Computed values

Formula, Space group, Theory, Vzz(N) [×10²¹ V/m²], Asymmetry parameter of the electric field gradient at N, Unsigned quadrupole coupling constant (QCC) of N [MHz], Highest NQR transition frequency for N [MHz], Vzz(F) [×10²¹ V/m²], Asymmetry parameter of the electric field gradient at F
C4H10Al3FNO13P3, "P-1, No. 2", r2SCAN+rVV10, -2.14, 0.44, 1.06, 0.912, -6.77, 0.55